* Mg3Rh3Zn (Cmmm): DFT-r2SCAN 450 nm reflectance 49 %, 550 nm reflectance 51 %, 633 nm reflectance 54 %, 650 nm reflectance 55 %
* VMnRuRh (F-43m): DFT-r2SCAN 450 nm reflectance 64 %, 550 nm reflectance 65 %, 633 nm reflectance 66 %, 650 nm reflectance 66 %
* CoPtZn2 (P4/mmm): DFT-r2SCAN 450 nm reflectance 58 %, 550 nm reflectance 63 %, 633 nm reflectance 64 %, 650 nm reflectance 63 %
* ScCuZnIn (F-43m): DFT-r2SCAN 450 nm reflectance 49 %, 550 nm reflectance 56 %, 633 nm reflectance 58 %, 650 nm reflectance 56 %
* LaNi12B6 (Cmc21): DFT-r2SCAN 450 nm reflectance 48 %, 550 nm reflectance 53 %, 633 nm reflectance 57 %, 650 nm reflectance 57 %
* Sm9Sb5O5 (P4/n): DFT-r2SCAN 450 nm reflectance 36 %, 550 nm reflectance 37 %, 633 nm reflectance 33 %, 650 nm reflectance 32 %
* Nb5Co (Cmmm): DFT-r2SCAN 450 nm reflectance 58 %, 550 nm reflectance 63 %, 633 nm reflectance 65 %, 650 nm reflectance 65 %
* RhPt6Cu2 (P42/mnm): DFT-r2SCAN 450 nm reflectance 69 %, 550 nm reflectance 73 %, 633 nm reflectance 75 %, 650 nm reflectance 75 %
* GdPdTl (P-62m): DFT-r2SCAN 450 nm reflectance 50 %, 550 nm reflectance 49 %, 633 nm reflectance 53 %, 650 nm reflectance 54 %
* TaMoC (C2/m): DFT-r2SCAN 450 nm reflectance 49 %, 550 nm reflectance 52 %, 633 nm reflectance 54 %, 650 nm reflectance 55 %
* Y6Rh2Ge (Immm): DFT-r2SCAN 450 nm reflectance 49 %, 550 nm reflectance 51 %, 633 nm reflectance 50 %, 650 nm reflectance 50 %
* BaPd2Si2 (C2/c): DFT-r2SCAN 450 nm reflectance 40 %, 550 nm reflectance 49 %, 633 nm reflectance 49 %, 650 nm reflectance 48 %
* YRuP (P-62m): DFT-r2SCAN 450 nm reflectance 44 %, 550 nm reflectance 44 %, 633 nm reflectance 46 %, 650 nm reflectance 46 %
* Li3Pb (Fm-3m): DFT-r2SCAN 450 nm reflectance 38 %, 550 nm reflectance 7 %, 633 nm reflectance 58 %, 650 nm reflectance 68 %
* LaRuAl (Pnma): DFT-r2SCAN 450 nm reflectance 59 %, 550 nm reflectance 59 %, 633 nm reflectance 60 %, 650 nm reflectance 60 %
* Pd8Se (I4/mmm): DFT-r2SCAN 450 nm reflectance 64 %, 550 nm reflectance 69 %, 633 nm reflectance 73 %, 650 nm reflectance 74 %
* Ni5Sn7 (I4mm): DFT-r2SCAN 450 nm reflectance 49 %, 550 nm reflectance 53 %, 633 nm reflectance 55 %, 650 nm reflectance 56 %
* Y5RhAg4 (P4/mmm): DFT-r2SCAN 450 nm reflectance 36 %, 550 nm reflectance 39 %, 633 nm reflectance 49 %, 650 nm reflectance 53 %
* LaPdAu (Cmcm): DFT-r2SCAN 450 nm reflectance 38 %, 550 nm reflectance 45 %, 633 nm reflectance 47 %, 650 nm reflectance 47 %
* La2AuN (Pnma): r²SCAN+rVV10 450 nm reflectance 23 %, 550 nm reflectance 26 %, 633 nm reflectance 40 %, 650 nm reflectance 42 %
* Cu4Se3 (Fd-3m): DFT-r2SCAN 450 nm reflectance 26 %, 550 nm reflectance 20 %, 633 nm reflectance 6 %, 650 nm reflectance 4 %
* Ca3In2Si4 (C2/m): DFT-r2SCAN 450 nm reflectance 52 %, 550 nm reflectance 50 %, 633 nm reflectance 52 %, 650 nm reflectance 52 %
* full-Heusler Fe2TaGa: DFT-r2SCAN 450 nm reflectance 45 %, 550 nm reflectance 47 %, 633 nm reflectance 48 %, 650 nm reflectance 48 %
* Sr2Ag7Al12 (P-6): DFT-r2SCAN 450 nm reflectance 68 %, 550 nm reflectance 67 %, 633 nm reflectance 64 %, 650 nm reflectance 64 %
* La2Pd4AgAl3 (P-4m2): DFT-r2SCAN 450 nm reflectance 48 %, 550 nm reflectance 57 %, 633 nm reflectance 62 %, 650 nm reflectance 62 %
* ScHfRh (P4/nmm): DFT-r2SCAN 450 nm reflectance 46 %, 550 nm reflectance 53 %, 633 nm reflectance 52 %, 650 nm reflectance 52 %
* Pd7AgGa2 (I4/mmm): DFT-r2SCAN 450 nm reflectance 52 %, 550 nm reflectance 57 %, 633 nm reflectance 58 %, 650 nm reflectance 59 %
* Sr2Rh2Ga3 (C2/m): DFT-r2SCAN 450 nm reflectance 43 %, 550 nm reflectance 45 %, 633 nm reflectance 47 %, 650 nm reflectance 48 %
* Ta6RuRh5 (Immm): DFT-r2SCAN 450 nm reflectance 57 %, 550 nm reflectance 57 %, 633 nm reflectance 51 %, 650 nm reflectance 50 %
* Ba3Ag3Al8 (Immm): DFT-r2SCAN 450 nm reflectance 59 %, 550 nm reflectance 54 %, 633 nm reflectance 55 %, 650 nm reflectance 54 %
* Dy2Pd2Cd (P4/mbm): DFT-r2SCAN 450 nm reflectance 47 %, 550 nm reflectance 47 %, 633 nm reflectance 55 %, 650 nm reflectance 57 %
* PrCdGa (P-62m): DFT-r2SCAN 450 nm reflectance 59 %, 550 nm reflectance 60 %, 633 nm reflectance 55 %, 650 nm reflectance 55 %